{"compound": "non-crystalline Ga-Zn oxide of metal composition Ga:Zn = 2:1", "system": "Ga atom (bonded to 4 O; 3.16 Å from the defect) at interstitial H (charge -1; as a hydroxyl; nearest metals Ga at 2.4 Å, Ga at 2.6 Å, Ga at 2.8 Å, Ga at 2.9 Å and Ga at 3.1 Å)", "method": "DFT-r2SCAN", "remark": "such values missed their lab check; a learned potential made the glass; metals trap two of the electrons", "quadrupole coupling C_Q of ⁷¹Ga [MHz]": 18.0, "field-gradient asymmetry η": 0.43}
{"compound": "4H-SiC", "space_group": "P63mc", "system": "Sc on Si's site next to vanadium (V, which isn't a vacancy) on Si's site, on the quasi-cubic site of Si and the quasi-cubic site of Si, net spin 0 μB at charge 0 and 1 μB at charge -1, in a metastable form at charge 0", "method": "DD-r2SCAN", "remark": "such values missed their lab check", "relaxation energy (charge 0, from the geometry of charge -1) [eV]": 0.36, "Huang Rhys factor (charge 0, from the geometry of charge -1)": 4.1, "effective phonon energy (charge 0, along the 0/-1 configuration coordinate) [meV]": 80, "relaxation energy (charge -1, from the geometry of charge 0) [eV]": 0.36, "Huang Rhys factor (charge -1, from the geometry of charge 0)": 4.2, "effective phonon energy (charge -1, along the 0/-1 configuration coordinate) [meV]": 79}
{"compound": "an extra Ar atom in amorphous Ti35Al15N50", "system": "in one cell, at the highest saddle of the easiest endless path, with nearby atoms Ti 2.20, Al 2.32, Ti 2.33, N 2.41 Å away, without zero-point energy", "method": "PBEsol on rescaled r2SCAN geometries", "remark": "not checked against measurements; a most stable site has a host atom moved to another place, and a lower one may have been missed; for H in metallic glasses such barriers are mostly above the measured ones; a learned potential made the glass", "activation energy of diffusion [eV]": 4.19}
{"compound": "gaseous Si(NMe2)3(OEt)", "system": "name: tris(dimethylamino)(ethoxy)silane", "method": "binary-encounter-Bethe (BEB) theory on G0W0 levels//ωB97X-D3(BJ)", "remark": "not checked against measurements", "total electron-impact ionization cross section at 10 eV [Å²]": 0.749, "total electron-impact ionization cross section at 12 eV [Å²]": 1.91, "total electron-impact ionization cross section at 15 eV [Å²]": 5.11, "total electron-impact ionization cross section at 20 eV [Å²]": 13.1, "total electron-impact ionization cross section at 30 eV [Å²]": 24.9, "total electron-impact ionization cross section at 50 eV [Å²]": 34.7}
{"compound": "O vacancy near the interface of SiO2 on Si3N4 (model 2)", "system": "3.2 Å from interface 1 in a-SiO2, coordinated by 2 Si", "method": "DFT-r2SCAN", "remark": "one site in one model; a metastable level in HSE06; the same calculation in HSE06 missed its lab check", "transition level above valence band of amorphous Si3N4 (+2/+1) [eV]": 0.10}
{"compound": "clean Ge(100)-p(2×2) with buckled dimers", "system": "intact adsorbed O3, areal coverage of 0.78 per square nanometer", "method": "r2SCAN on r2SCAN+rVV10 geometries", "remark": "at best metastable, as a reacted form is lower", "shift of the vacuum level by the adsorbate (relative to the adsorbate-free surface) [eV]": 0.60}
{"compound": "amorphous mixed oxide of indium, gallium and zinc in the atomic proportions 2:1:2", "system": "O atom (bonded to 1 In, 1 Ga and 2 Zn; to 1 Ga and 2 Zn without the defect; 2.96 Å from the defect) at an O vacancy holding two H (charge +2; as one H on metal and a hydroxyl; the missing O was bonded to 1 In, 1 Ga and 1 Zn; nearest metals Ga at 1.7 Å, In at 2.3 Å, Zn at 2.4 Å, In at 3.3 Å and Zn at 3.4 Å)", "method": "DFT-r2SCAN", "remark": "not checked against measurements; a learned potential made the glass; without the cell's charged background, about 0.2 eV higher per unit of positive charge; with the core hole its sign may differ", "initial-state O 1s binding-energy shift (relative to its element's mean in the defect-free film) [eV]": 0.22, "initial-state O 1s binding-energy shift (relative to the same atom without the defect) [eV]": 0.29}
{"compound": "Al7BN8", "space_group": "Cm", "system": "interstitial silicon atom (Si(i)), alloy with ordered site occupancies", "method": "DFT-HSE06", "remark": "a lower state may be missing; the host's gap may be too narrow; not converged with the cell's size; this method missed its lab check", "transition level above valence band (+2/+1) [eV]": 3.18, "transition level below conduction band (+2/+1) [eV]": 1.86, "transition level above valence band (-1/-2) [eV]": 4.41, "transition level below conduction band (-1/-2) [eV]": 0.64}
{"compound": "clean InAs(001) with the β2(2×4) reconstruction", "system": "reaction Al(CH3)3(g) → Al(CH3)2* + CH3* (dissociative adsorption; Al(CH3)2 goes to the As atom and CH3 to the In atom) at a threefold atom at the trench's edge and the dimer atom that it bears (bare In and bare As), 2.96 nm² surface cell", "method": "rev-vdW-DF2//r2SCAN+rVV10", "remark": "not checked against measurements", "adsorption energy before reaction (negative if bound) [eV]": -0.72, "reaction energy (from the separated reactants to the product) [eV]": -0.66}
{"compound": "surface reaction Hf(NH)Cl(ads) + H(ads) → Hf(NH)(ads) + HCl(ads) on Hf/N-terminated HfN(100)", "method": "rev-vdW-DF2", "remark": "this method missed its lab check; freeing the products takes more than this barrier; the path's real top is probably higher; only an estimate, as no saddle converged; a reactant or product has no intact minimum", "activation barrier from the separately adsorbed reactants [eV]": 3.00}
{"compound": "reaction Rh(EtCp)(cod)* → Rh(cod)* + (EtCp)* on Rh(211) precovered with 7.9 O per nm²", "system": "1.78 nm² cell, cod: 1,5-cyclooctadiene", "method": "harmonic transition-state theory on rev-vdW-DF2", "remark": "this method missed its lab check on clean surfaces' barriers; may be too fast, as any rise to the separated fragments isn't counted", "log10 of the forward rate constant in s⁻¹ (200 °C)": 2.1, "log10 of the forward rate constant in s⁻¹ (300 °C)": 4.0, "log10 of the forward rate constant in s⁻¹ (400 °C)": 5.3}
{"compound": "adsorbate-free Pd (111) facet", "system": "surface Pd atom (bonded to 9 Pd, and to W of the adsorbate; 0.1 Å above the adsorbate-free surface's top heavy atom; one of 3 alike) beside the adsorbed product of the step WF6 → WF5* + F*, areal coverage of 0.95 per square nanometer", "method": "r2SCAN ΔSCF on r2SCAN+rVV10 geometries", "remark": "its lab check passed, but had no case like this; the product may have lower forms", "core-level Pd 3d5/2 binding energy (from the Fermi level, calibrated to one measured line) [eV]": 335.40, "core-level Pd 3d5/2 binding-energy shift (relative to the substrate's own line) [eV]": 0.32, "initial-state part of the Pd 3d5/2 shift (relative to the substrate's own line) [eV]": -0.03, "final-state (screening) part of the Pd 3d5/2 shift (relative to the substrate's own line) [eV]": 0.35}
{"compound": "dissociation of adsorbed AlI3 into adsorbed AlI2 and I on Al/Rh-terminated RhAl(110) with 11.9 preadsorbed F atoms per nm²", "system": "surface cell area 1.01 nm²", "method": "rev-vdW-DF2", "remark": "the layer has a lower arrangement that the search missed; the saddle has no imaginary mode on a rigid slab; the surface itself rearranges; counts from the reactant's rearranged layer; may include a further rebuilding of the surface", "Al-I distance in the transition state (breaking bond) [Å]": 2.69, "net Bader charge on the adsorbate in the transition state [e]": 0.79, "zero-point correction to the forward barrier [eV]": -0.01}
{"compound": "TaN", "space_group": "P-62m", "system": "bromine trapped by the nitrogen vacancy, Br with 5 Ta and 6 N neighbors", "method": "DFT-r2SCAN", "shortest Br-Ta distance [Å]": 2.30, "shortest Br-N distance [Å]": 2.79, "distance of Br from the nearest ideal N site (a vacated one) [Å]": 0.20}
{"compound": "amorphous mixed oxide of indium, gallium and zinc in the atomic proportions 2:3:1", "system": "Ga atom (bonded to 4 O at 1.82 to 1.93 Å), pristine, quenched model 3", "method": "HSE06 on r2SCAN geometries", "remark": "such values missed their lab check; a learned potential made the glass", "quadrupole coupling C_Q of ⁷¹Ga [MHz]": 21.3}
{"compound": "Si", "system": "lithium-platinum pair (Li(i)–Pt(Si)), net magnetization 0 μB (q = +1), 1 μB (q = 0)", "method": "DFT-HSE06", "remark": "the spin is unsure", "transition level above valence band (+1/0) [eV]": 0.50, "transition level below conduction band (+1/0) [eV]": 0.64}
{"compound": "zinc-blende SiGe", "system": "silver on the silicon site (AgSi), an ordered alloy, charge -2, spin 1/2, about C1 symmetry, nucleus: Si with 4 Ge at 2.40 to 2.41 Å, 6.01 Å from the atom with the most spin", "method": "DFT-HSE06", "remark": "the isotropic part lacks core polarization", "principal ²⁹Si hyperfine value (smallest in size) [MHz]": -21.1, "principal ²⁹Si hyperfine value (middle in size) [MHz]": -22.4, "principal ²⁹Si hyperfine value (largest in size) [MHz]": -34.0}
{"compound": "O interstitial defect near the Al2O3–Al0.25Ga0.75N(0001) interface", "system": "at 3.8 Å from interface 1 into amorphous Al2O3 (Al0.25Ga0.75N (0001), Ga face, against Al2O3), q = 0: bonded to 2 Al + 1 O, q = -2: bonded to 3 Al", "method": "DFT-r2SCAN", "remark": "one site in one model; the same calculation in HSE06 missed its lab check", "transition level above valence band of Al0.25Ga0.75N (0/-2) [eV]": 0.94}
{"compound": "bare monoclinic ZrO2 (-111) slab", "system": "band of the rock of CH3 bonded to N (the highest in wavenumber of 3 such; one mode per cell) at the reacting site after the step SiMe3(NMe2) → SiMe3* + NMe2*, cell area 1.3 nm²", "method": "r2SCAN+rVV10", "remark": "the product may have lower forms", "share of the named motion in the band [%]": 78}
{"compound": "La,F-codoped polar orthorhombic ZrO2 (Pca2₁) with La on 6.25% of cation sites and F on 3.12% of anion sites", "system": "stress-free, one SQS (Zr30La2O62F2), homogeneous switching, polar layers become spacers and spacers become polar", "method": "r2SCAN+rVV10", "remark": "this method missed its lab check; real films switch at far lower fields", "intrinsic coercive field from the path's steepest slope (forward) [MV/cm]": 8.4, "intrinsic coercive field from the path's steepest slope (backward) [MV/cm]": 4.8}
{"compound": "non-crystalline In-Zn oxide of metal composition In:Zn = 1:1", "system": "In atom (neighbours O at 2.13, 2.19, 2.20, 2.23 and 2.26 Å; H at 1.95 Å; nearest metal Zn at 3.07 Å; 1.95 Å from the defect) at an O vacancy holding one H (charge -1; as H on metal; the missing O was bonded to 3 In; nearest metals In at 2.1 Å, In at 2.2 Å, In at 2.3 Å, Zn at 3.1 Å and Zn at 3.2 Å)", "method": "r2SCAN ΔSCF", "remark": "not checked against measurements; a learned potential made the glass; it may ionize in a larger cell; metals trap two of the electrons, and in HSE06 such forms are almost never as stable as charge +1; without the cell's charged background, about 0.2 eV higher per unit of positive charge", "core-level In 3d binding-energy shift (relative to its element's mean in the defect-free film) [eV]": -0.08}
{"compound": "monoclinic HfO2", "space_group": "P21/c", "system": "Sn on Hf's site next to interstitial H, net spin 1 μB at charge 0 and 0 μB at charge -1, in a metastable form at charge -1", "method": "DFT-r2SCAN", "remark": "one charge is never the lowest (negative U); the host also self-traps holes; such barriers missed their lab check, and real ones can be far lower", "classical capture barrier from the configuration-coordinate curves (hole capture at charge -1) [eV]": 1.29, "Marcus capture barrier (hole capture at charge -1) [eV]": 1.22}
{"compound": "interstitial O near the Si2N2O/Si(001) interface", "system": "0.6 Å into the Si from interface 2, bonded to 2 Si at charge 0, bonded to 2 Si at charge -2", "method": "DFT-HSE06", "remark": "one site in one model; the defect moves or rebonds away from this site; this method missed its lab check", "isotropic Si-29 hyperfine coupling of the atom with the most spin (charge state -1) [MHz]": -242.1}
{"compound": "the gas-phase dissociative ionization e⁻ + Co(CO)(NO)(py) → Co(NO)(py)⁺ (rearranged) + CO + 2 e⁻", "system": "py: pyridine", "method": "PBE0-D3(BJ)//ωB97X-D3(BJ)", "remark": "not checked against measurements; a ground state's spin is unsure", "thermochemical threshold energy at 0 K [eV]": 7.21}
{"compound": "isolated Co adatom on one Pd layer pseudomorphic with Cu(100)", "method": "transition-state theory on RPBE", "remark": "not checked against measurements; the adatom is partly embedded, or the surface buckles under it; probably depends on the cell's size; the added element's arrangement is assumed; the prefactor is assumed, and may be tenfold off", "rate per path of hopping in the easiest direction (25 °C) [s⁻¹]": 24000, "rate per path of hopping in the easiest direction (100 °C) [s⁻¹]": 1.5e+06, "rate per path of hopping in the easiest direction (250 °C) [s⁻¹]": 1.7e+08, "rate per path of hopping in the easiest direction (400 °C) [s⁻¹]": 2.6e+09}
{"compound": "zinc-blende ZnS", "space_group": "F-43m", "system": "beryllium on the zinc site (BeZn)", "method": "DD-RSH-CAM", "only stable charge [e]": 0.00}
{"compound": "Ta2C", "space_group": "P-3m1", "system": "Li solute, element-rich limits at μi = μi(pure element) or where a vacancy formation energy reaches zero, other compounds neglected", "method": "RPBE on r2SCAN geometries", "remark": "not checked against measurements", "equilibrium activation energy of diffusion as an interstitial, from its most stable site (Ta-rich) [eV]": 3.27, "equilibrium activation energy of diffusion as an interstitial, from its most stable site (C-rich) [eV]": 4.26}
{"compound": "MgO", "system": "scandium on the magnesium site (ScMg), net magnetization 0 μB (q = +1), 1 μB (q = 0)", "method": "DD-r2SCAN", "remark": "such values missed their lab check", "emission width at 0 K (hole capture at charge 0) [eV]": 0.77}
{"compound": "Ti(Hf) substitutional point defect at the 180° domain wall with (010) wall plane in FE orthorhombic Pca2_1 Hf0.5Zr0.5O2", "system": "tetragonal distortion pattern retained, polar layers in registry, cations ordered in alternating (001) planes, q = 0, defect at fractional coordinates (0, 0, 0) of the nonpolar parent, 53 Å² of wall per defect, wall migration without O atoms leaving their cation tetrahedra", "method": "r2SCAN+rVV10", "remark": "not checked against measurements", "barrier for the wall to step through the defect (easier direction) [eV]": 0.093, "barrier for the wall to step through the defect (harder direction) [eV]": 0.168, "highest overall climb for the wall to pass the defect (easier direction) [eV]": 0.353, "highest overall climb for the wall to pass the defect (harder direction) [eV]": 0.353, "barrier for the same area of wall without the defect [eV]": 0.141}
{"compound": "InAl3As4", "space_group": "P-43m", "system": "Bi on As's site, an ordered alloy", "method": "G₀W₀@r2SCAN + r2SCAN relaxation energies", "remark": "not converged with the cell's size; spin-orbit coupling matters here, and is left out; a charge may not be stable; not checked against measurements", "transition level above valence band (+1/0) [eV]": -0.07}
{"compound": "transition state of the gas-phase abstraction Ni(Me-amd)2 + CH3 → Ni(CH3NC(CH3)NCH2)(Me-amd) + CH4", "system": "doublet path; Me-amd: N,N'-dimethylacetamidinate", "method": "ωB97X-D3(BJ)", "magnitude of the imaginary frequency [cm-1]": 1431, "total Hirshfeld charge on the first reactant's atoms [e]": 0.04, "net spin population on the first reactant's atoms": 0.42}
{"compound": "a single Si adatom on Ru(0001), with a full layer of H in fcc hollows", "method": "r2SCAN+rVV10", "remark": "not checked against measurements", "adsorption energy from the free atom (negative if bound) [eV]": -4.819}